formula & method & V_T [V] & channel charge Q_ch/q [10¹²/cm²] & effective workfunction [eV] & work of separation per unit area [J/m2] \\
\hline
TiC electrode on a bilayer dielectric of 1.8-nm-thick HfO₂ and 0.7-nm-thick SiO₂ with 2 nitrogen atom(s) in the oxygen plane and 4 hafnium atom(s) in the contact plane & PBE & -0.0647 & 12.2 & 4.14 & 6.53 \\